First-principles data

α-quartz silica [P3<sub>2</sub>21, no. 154], O<sub>i</sub>–O<sub>i</sub> pair, charge 0, spin 1, about C1 symmetry, nucleus: O with 1 O at 1.20 Å, part of the defect, 1.2 Å from the atom with the most spin
functional: HSE06
¹⁷O A<sub>iso</sub>: -33.5 MHz
electron–nuclear dipolar coupling constant T for ¹⁷O (A∥ = A<sub>iso</sub> + 2T): 43.9 MHz
¹⁷O C<sub>Q</sub>: -8.78 MHz
η: 0.12
Voronoi spin population of the atom: 0.930 electrons
local s-channel spin population (PAW-sphere projection): 0.013 electrons

bare Ru(0001), Ru atom (in O2Ru; bonded to 2 O, and to 2 Ru of the surface) of reacted RuO4 (split into O2Ru (on Ru) and 2 × O (on Ru)), coverage 0.99 per nm²
functional: r²SCAN ΔSCF on r²SCAN+rVV10 geometries
remark: its lab check passed, but had no case like this; other products may be lower; less sure for a transition metal in a compound
Ru 3d5/2 core-level binding energy relative to E<sub>F</sub> (calibrated against one experimental peak): 281.15 eV
Ru 3d5/2 CLS relative to the substrate component: 1.16 eV
Ru 3d5/2 XPS shift due to initial-state effects, measured from the substrate's own peak: 0.99 eV
relaxation contribution to the Ru 3d5/2 chemical shift with respect to the substrate peak: 0.17 eV

NH<sub>3</sub> adlayer on the Al-terminated RuAl(100) surface, 1.07 nm² cell
functional: RPBE//rev-vdW-DF2
remark: not checked against measurements
mean adsorption energy (per adsorbate, negative for favorable adsorption) at a surface density of 0.9 nm⁻²: -0.57 eV
mean adsorption energy (per adsorbate, negative for favorable adsorption) at a surface density of 3.7 nm⁻²: -0.45 eV

oxygen vacancy (V_O) in amorphous indium gallium zinc oxide with In:Ga:Zn = 3:2:1, mean over 3 sites with 2 In + 1 Ga + 1 Zn around the O site
functional: HSE06
remark: a learned potential made the glass; not checked against measurements; the RPA puts such levels lower in energy; some of its traps are shallow in r2SCAN, and may ionise in a larger cell
E<sub>c</sub> − ε(2+/0): -0.37 eV

rutile germanium dioxide [P4<sub>2</sub>/mnm, no. 136], V<sub>O</sub>–V<sub>O</sub> pair, charge 0, atom: Ge with 3 O at 1.87 to 1.96 Å, 1.3 Å from the defect
functional: r²SCAN ΔSCF
remark: such values missed their lab check
E<sub>B</sub>(Ge 2p) − E<sub>B</sub>(Ge 2p, perfect crystal): -0.86 eV
initial-state component of the germanium 2p XPS chemical shift, referenced to the defect-free host: -0.15 eV
core-hole screening component of the germanium 2p XPS chemical shift vs. the defect-free crystal: -0.71 eV

one In atom on free-standing monolayer h-BN with a single B vacancy whose 3 rim atoms are replaced by O
functional: rev-vdW-DF2 on r²SCAN+rVV10 geometries
remark: the same calculation in r2SCAN+rVV10 missed its lab check
binding energy at the most stable site, relative to the free atom (positive = bound): 0.42 eV
energy at the top of the pass-through barrier, relative to the atom far from the sheet: 4.46 eV
energy at the global minimum site vs. adatom on the pristine sheet: -0.13 eV
ΔE<sub>TS</sub> for passing through the sheet (ref. adatom on pristine sheet): 4.75 eV

wurtzite AlN alloyed with Gd at 8.33% of the cation sites, (0001) film at -3% biaxial strain, one quasi-random Al44Gd4N48 cell
functional: PBEsol
remark: the same calculation in r2SCAN+rVV10 missed its lab check
electromechanical coupling coefficient k_t²: 3.4 %

gas-phase ion-pair formation e⁻ + ZrMe4 → ZrMe3⁺ + CH3⁻ + e⁻
functional: r²SCAN-D4//ωB97X-D3(BJ)
remark: not checked against measurements
thermochemical threshold at 0 K: 9.40 eV

fluorinated α-Al<sub>2</sub>O<sub>3</sub>(0001) with 10.2 F/nm², reaction Al* + F* + HBr(g) → AlBr* + HF(g) at a top Al atom (originally bonded to 3 F and 3 O), in a rebuilt form of the surface, 1.37 nm² cell
functional: rev-vdW-DF2//r²SCAN+rVV10
remark: not checked against measurements; the starting site has a lower form; the surface has many rebuilt forms, and lower ones may exist
ΔE<sub>rxn</sub> for the ligand-uptake step: 0.26 eV

bare WC(0001), ending in W, reaction H2 → H* + H*, 0.88 nm² cell
functional: RPBE//r²SCAN+rVV10
remark: not checked against measurements
reaction energy to the adsorbed products relative to the separated reactants (annealed surface): -1.72 eV

second transition state in the aqueous cleavage of the Si-Si bond of Si(SiH3)(OH)2-SiH3 (a cluster model of silicon) by OH⁻, 3 further explicit waters, etchant at 1 mol/L, associative path; at this point: Si-Si breaks
functional: ωB97M-V/SMD//B3LYP-D4
Wiberg bond index of the Si–Si bond to the leaving group: 0.61
intrinsic atomic orbital (IAO) charge on the Si center: 1.29 e
leaving-silicon IAO charge: 0.00 e

a-Si<sub>3</sub>N<sub>4</sub> with 4.3 NH<sub>2</sub>/nm² and 4.3 NH/nm², etch step (*N)3Si(NH2) + HF(g) → (*N)2SiF(NH2) + *NH (HF breaking the Si-N back bond), at the Si that starts bonded to N at 1.72, N at 1.75, N at 1.77 and N at 1.77 Å, whose 1.77 Å bond breaks, 1.16 nm² cell
functional: RPBE//r²SCAN+rVV10
remark: r2SCAN+rVV10 missed its lab check on barriers; a higher saddle may lie on the way; its edge-sharing tetrahedra may be unusually reactive; one patch of a glass that a learned potential made; one site of one small amorphous model; the saddle covers only a later part of the step; the saddle covers only part of the step; the surface is metastable, as it has a lower form
E<sub>a</sub> (reverse): 1.96 eV

gas-phase dissociative ionization e⁻ + RuCp(allyl)(CO) → RuCp(allyl) + CO⁺ + 2 e⁻
functional: r²SCAN-D4//ωB97X-D3(BJ)
remark: not checked against measurements
thermochemical threshold at 0 K: 16.22 eV

amorphous In-Ga-Zn-O (In:Ga:Zn = 3:1:1), In atom (neighbours O at 2.04, 2.06 and 2.12 Å; H at 2.29 Å; nearest metal In at 3.23 Å; 2.07 Å from the defect) with the most spin in its sphere at an O vacancy holding one H (charge 0; as H on metal; the missing O was bonded to 4 In; nearest metals In at 2.1 Å, In at 2.1 Å, In at 2.6 Å, In at 2.6 Å and In at 2.9 Å)
functional: LAK on r²SCAN geometries
remark: not checked against measurements; a learned potential made the glass; it may ionize in a larger cell; the isotropic part lacks core polarization; this form is never the stable one in HSE06
¹¹⁵In Fermi contact hyperfine coupling: 4629 MHz
smallest-magnitude principal value of the ¹¹⁵In hyperfine tensor: 4525 MHz
principal value of A(¹¹⁵In) with the second-largest magnitude: 4528 MHz
largest-magnitude eigenvalue of the In-115 hyperfine matrix: 4834 MHz

transfer of one hydrogen atom from adsorbed CH<sub>3</sub>C(CH)(CH<sub>2</sub>)NH<sub>2</sub> to the Mo/N-terminated β-Mo<sub>2</sub>N(001) surface to leave adsorbed CH<sub>3</sub>C(C)(CH<sub>2</sub>)NH<sub>2</sub>
functional: harmonic transition-state theory on optB88-vdW//rev-vdW-DF2
remark: the same calculation in rev-vdW-DF2 missed its lab check on barriers
log10 k<sub>fwd</sub> (s⁻¹) at 200 °C: 10.1
log10 k<sub>fwd</sub> (s⁻¹) at 300 °C: 10.7
log10 k<sub>fwd</sub> (s⁻¹) at 400 °C: 11.0
common logarithm of the rate constant of the back reaction in s⁻¹ per site, at 300 °C and unit coverages: 7.9

model native oxide of Mo: a-MoO<sub>3</sub>, 4.1 OH nm⁻², reaction Ru(EtCp)(NC4H4) → RuC11H13N(H)* (in which the surface's O-H bond parts, with what it took from the surface in brackets; Ru(EtCp)(NC4H4) = (ethylcyclopentadienyl)(pyrrolyl)ruthenium), 1.46 nm² cell
functional: r²SCAN+rVV10
remark: one patch of a glass that a learned potential made
N-H distance of the bond formed in the reaction, in the product geometry: 1.04 Å